First-principles data

According to CCSD(T)//ωB97X-D3(BJ), the gas-phase dissociative ionization e⁻ + CF3C≡CF → C3F3⁺ + F + 2 e⁻ (parent molecule: tetrafluoropropyne) has a thermochemical threshold at 0 K of 13.14 eV.
According to rev-vdW-DF2, adsorbed BC on Al-terminated θ-CuAl2(001) has a net Bader charge of the adsorbate of -2.59 e, an adsorption-induced work function change at a coverage of one adsorbate per 1.46 nm² of 0.17 eV and a top harmonic vibrational frequency of the adsorbed species of 1356 cm^-1.
According to PBE0-D3(BJ) on r²SCAN+rVV10 geometries, one Cl2 molecule in amorphous silicon oxycarbide with 9% C and no H (modelled as Si42C10O64) (remark: not checked against measurements; the glass is a bond-switching model; for the intact gas, which may also react with the glass) has a median lowest-site insertion energy E_ins (5 cells, free-gas reference, negative = bound) of -0.61 eV.
According to r2SCAN, the Σ73 (830)[001] symmetric tilt grain boundary in fcc Ir (remark: this method missed its lab check) has an interfacial energy of the grain boundary of 1.877 J/m² and an interfacial excess volume per unit area of 0.42 Å.
According to PBEsol on r²SCAN geometries, 1/2[1-10](111) slip in cubic elemental rhodium (space group Fm-3m) (remark: not checked against measurements) has an unstable stacking-fault energy, also relaxed sideways of 522 mJ/m².
According to CCSD(T)//ωB97X-D3(BJ), the reaction GeBr2I2(g) → GeBr2I(g) + I(g) (remark: not checked against measurements) has a bond strength (BDE, 0 K) of 2.35 eV.
At the optB88-vdW//rev-vdW-DF2 level, the CH3CCHC(CH2)O/Mo(321) adsorption system (remark: the same calculation in rev-vdW-DF2 missed its lab check) shows a ΔE_form with CH4, H2O and H2 gases as the energy reference of 2.68 eV.
According to ωB97M-V//ωB97X-D3(BJ), the gas-phase dissociation TiCp2Me2⁻ → TiCp2Me⁻ + CH3 (remark: not checked against measurements) has a fragmentation energy at 0 K of 2.15 eV.